First-principles data

According to r2SCAN, a (11-20)-oriented surface of ZnAuTi4C2 (space group P-6m2) (4.5 Å slab) has a γ_surf of 2.2 J/m².
According to r2SCAN, Cd incorporated on the Ti sublattice (Cd_Ti) (site 2 of 2) in titanium trialuminide (space group I4/mmm) (25% Cd doping) has an electronic DOS in a window of about ±0.4 eV centered on the Fermi energy of 0.443 states/eV per atom.
According to HSE06, a (11-20) film of Ca2SF2 (about 10 Å thick (on the ordered crystal's own axes), with Pb for the outermost Ca) has an EA of 2.3 eV.
At the PET-OMAD-S (machine-learned potential) level, Sc5AuCu4 (space group P4/mmm) shows a lowest zone-centre optic mode frequency (negative when imaginary) of 51.89 cm⁻¹.